Calculated properties

Crystal  Case  Theory  Remark  Result
CoSi2(111) (bare, Si-Co-Si termination)  surface Co atom (bonded to 7 Si, and to B of the adsorbate; 0.6 Å below the adsorbate-free surface's top heavy atom) beside intact adsorbed BCl3, surface coverage 0.91 nm⁻²  r²SCAN ΔSCF on r²SCAN+rVV10 geometries  its lab check passed, but had no case like this; its calibration, in a metal, may not carry over; at best metastable, as a reacted form is lower  Fermi-referenced Co 2p3/2 XPS binding energy calibrated to a single measured peak 778.93 eV
Hf(CH3)2Cp adsorbed on Si-terminated HfSi(210) (axes b < c < a)  -  rev-vdW-DF2  -  closest Hf(ads)–Si(surf) contact 2.65 Å; nearest-neighbour distance from adsorbate Hf to surface Hf 3.27 Å; closest C(ads)–Hf(surf) contact 2.44 Å; closest H(ads)–Hf(surf) contact 2.20 Å; longest Hf–C bond in the adsorbed species 2.54 Å; longest C-C bond length in the adsorbate 1.43 Å
the reaction CH3NH2* → CH2NH2* + H* on Ni-terminated δ-Ni2Si(100) (axes b < a < c)  -  r²SCAN+rVV10//rev-vdW-DF2  the same calculation in rev-vdW-DF2 missed its lab check  reaction barrier measured from the adsorbed reactant 1.02 eV; apparent activation energy relative to the gas-phase reactant -0.56 eV
gas-phase ion-pair formation e⁻ + SnCl3(OPh) → SnCl2(OPh)⁺ (rearranged) + Cl⁻ + e⁻  -  ωB97M-V//ωB97X-D3(BJ)  not checked against measurements  Eth (thermochemical, 0 K) 7.24 eV
the aqueous cleavage of the Si-C bond of Si(OSiH3)(OH)2-CH3 (a cluster model of a low-k organosilicate) by F⁻  3 further explicit waters, etchant at 1 mol/L, associative path  ωB97M-V/C-PCM//B3LYP-D4  this method missed its lab check; the change with temperature is unreliable  per-bond log10 TST rate (rate in s⁻¹) for 1 M etchant at T = 80 °C -12.2
Mn substituting for Sc at the Σ5 (310)[001] symmetric tilt grain boundary in L12 Al3Sc  one solute atom per 1.06 nm²  DFT-r2SCAN  not checked against measurements  segregation energy at the most stable site, relative to a substitutional site in bulk Al3Sc (negative = favorable segregation) -0.40 eV
Si40O70 model of amorphous SiOₓ with x = 1.75  reaction Si-O + H2O → Si-OH + H-O of one molecule with one Si-O bond, at one 1.64 Å bond picked for a low transition state and for a low product, with the attacked Si bonded to 3 O and 1 Si, and the leaving O to 2 Si at an angle of 139° to the bond  transition-state theory on r²SCAN+rVV10  not checked against measurements; the glass is a bond-switching model; may be several orders of magnitude too high; no tunnelling or back reaction  log₁₀ k (k in s⁻¹, from the reactant complex, 25 °C) -1.4; log₁₀ of the pseudo-first-order rate constant per bond in s⁻¹, in equilibrium with gas at 1 bar and 25 °C -1.9
fluorinated wz-ZnO(10-10), 11.9 F nm⁻²  top Zn atom (originally bonded to 4 F and 1 O) carrying 1 CH3COO (the surface has 1 F fewer), lateral cell area of 1.34 nm²  r²SCAN+rVV10  the surface is metastable, as it has a lower form  Bader atomic charge of Zn 1.43 e; Q_Bader(ligands, total) -0.65 e; outward displacement Δz of the zinc atom 0.07 Å; length of the shortest bond between Zn and a surface atom 1.94 Å; Nb(Zn–surface), remaining 4